1. InBNSb (P3m1): DFT-HSE06 density of states N(E) averaged over approximately EF ± 0.2 eV 0.182 states/eV per atom
2. ZnCo4Si3 (R3), under biaxial strain of -1.6% in the (0001) plane: DFT-PBEsol density of states N(E) averaged over approximately EF ± 0.2 eV 0.723 states/eV per atom, electron spin polarization in an energy window around EF -10.97 %, largest single-site spin moment (m_max) 0.354 Bohr magnetons, strain energy per atom 7.306 meV per atom, average of the two in-plane principal stresses (tension taken as positive) -6.412 GPa